- ilmenite-type manganese metastannate: mBJ theoretical largest eigenvalue gap in the neighborhood of the Fermi level 1.598 eV, theoretical electronic gap between occupied and empty levels 1.598 eV
- ordered SnS1.75Te0.25 (R3m, no. 160), Bi_{Sn} (next to 6 S), 1/8 substitution: DFT (PBEsol) (remark: doubtful: the moment doesn't fit the electron count, so bands are partly filled on this k-mesh) theoretical largest eigenvalue gap in the neighborhood of the Fermi level 0.362 eV, theoretical electronic gap between occupied and empty levels 0.000 eV
- ScCu2InO4 (P-3m1, no. 164), N_{O} (site 2 of 2), with 25% nitrogen: LDA (VWN) (remark: doubtful: the moment doesn't fit the electron count, so bands are partly filled on this k-mesh) theoretical largest eigenvalue gap in the neighborhood of the Fermi level 1.101 eV, theoretical electronic gap between occupied and empty levels 0.000 eV
- ordered Mg0.5Zn0.5Se (P3m1, no. 156): HSEsol theoretical largest eigenvalue gap in the neighborhood of the Fermi level 2.481 eV, theoretical electronic gap between occupied and empty levels 2.481 eV
- seifertite (silicon dioxide): DFT (PBE) theoretical largest eigenvalue gap in the neighborhood of the Fermi level 5.251 eV, theoretical electronic gap between occupied and empty levels 5.251 eV [lab value: SiO2 (amorphous, fused silica): band gap 9.0 eV (298 K)]
- YScSi2O7 (C2/m, no. 12): DFT (PBEsol) theoretical largest eigenvalue gap in the neighborhood of the Fermi level 4.675 eV, theoretical electronic gap between occupied and empty levels 4.675 eV
- 6H-silicon carbide, Sb_{Si} (site 1 of 3), with 5.56% antimony: DFT (PBE) (remark: doubtful) theoretical largest eigenvalue gap in the neighborhood of the Fermi level 1.840 eV [lab value: undoped SiC (6H, P63mc): band gap 3.0 eV (298 K)]
- ordered Sn0.25Si0.75O2 (Cmmm, no. 65), As_{O} (next to 3 Si), 1/32 substitution: revPBE+D3(BJ) theoretical largest eigenvalue gap in the neighborhood of the Fermi level 1.478 eV, theoretical electronic gap between occupied and empty levels 0.633 eV